With mBEEF, we obtain for molybdenum dinitride (MoN$_2$) [P6$_3$/mmc] (under 15 GPa) a calculated band gap of 1.30 eV.